{"formula": "InGa₇Te₄S₄", "sg": "P3m1", "xc": "HSE06+D3(BJ)", "calculated widest gap near the Fermi level [eV]": 0.329, "calculated gap between filled and empty levels [eV]": 0.329}
{"formula": "Zr3N", "sg": "R-3c", "case": "neutral B interstitial, 32-atom cell, N-rich", "xc": "DFT-LDA", "remark": "doubtful: it includes the strain energy of another functional's geometry", "formation energy [eV]": -0.82}
{"formula": "Bi₄Sb₂Se₄Te₅", "sg": "P1", "case": "P-on-Sb substitution (next to 4 Se and 2 Te), on 1 of 4 sublattice sites", "xc": "r2SCAN+D3(BJ)", "substitution energy [eV]": 0.87}
{"formula": "Y₂RuNi₃P₄", "sg": "P4̄m2", "xc": "r²SCAN", "lattice constant a [Å]": 3.974, "lattice constant c [Å]": 9.193}